DFT results

Formula; System; Functional; Remark; VDE of the rearranged anion [eV]
gaseous Ga(OH)(Me-amd)2; name: bis(N,N'-dimethylacetamidinato)(hydroxo)gallium; r2SCAN-D4//ωB97X-D3(BJ); "not checked against measurements; the ion is at best metastable"; 2.45